Computed values

crystal, space group, case, method, remark, result
Ge1 Sn1, "R-3m, No. 166", -, PBEsol, doubtful, DOS near E_F (about ±0.2 eV) 0.068 states/eV per atom
Cd1 Te1, "P3m1, No. 156", "neutral missing Cd atom, supercell size: 36 atoms", PBEsol, -, mean radial shift ⟨Δr⟩ of the defect's first neighbours (negative if inward) -0.286 Å; largest displacement magnitude among host-lattice atoms 0.314 Å
Al1 O3 Sc1, "R3c, No. 161", "(11-20) surface, 7.6 Å slab", PBEsol, -, surface formation energy 1.6 J/m2
PbBi, P4/mmm, "(110) surface, 10.0 Å film", PBE, -, surface formation energy 0.3 J/m2